TASK predicts that Pb$_5$SeTe$_4$ (space group C2/m) (ε$_{biax}$ = +2% in the (010) plane) has a theoretical direct gap E$_g$,dir of 1.646 eV.

TPSS predicts that Rb2S (space group Fm-3m) (on the lattice of K2S) has a theoretical direct gap E$_g$,dir of 3.319 eV.

r²SCAN gives HfBa$_4$Ge$_3$O$_{12}$ (space group P4/mmm) a theoretical direct gap E$_g$,dir of 2.174 eV.

EV93 gives Al$_2$In$_3$P$_2$As$_3$ (space group R3m) (ε$_{biax}$ = -0.5% in the (0001) plane) a theoretical direct gap E$_g$,dir of 1.012 eV.

GLLB-SC gives CdPbSe$_2$ (space group P3m1) a theoretical direct gap E$_g$,dir of 2.006 eV.

HSE06 gives magnesium boron nitride (space group P4/mmm) (ε$_{biax}$ = +1.6% in the (001) plane) a theoretical direct gap E$_g$,dir of 1.427 eV.

HSE06 gives Rb$_2$GeF$_4$Br$_2$ (space group I4/mmm) ((100) plane strained biaxially by +2.25%, remaining dimensions unchanged) a theoretical direct gap E$_g$,dir of 5.424 eV.

HISS+SOC gives Bi$_4$Rh$_4$Se$_3$S (space group R3) (ε_[11$\bar{2}$0] = +0.8%, uniaxial) a theoretical direct gap E$_g$,dir of 1.200 eV, an E$_{strain}$ of 0.689 meV atom⁻¹ and a uniaxial tensile stress (negative in compression) of 1.359 GPa.